First-principles data

Li3Mn2Sb3O12 (P1) by r2SCAN+U => D_calc 5.16 g/cc, decomposition energy (negative if stable) 26 meV atom⁻¹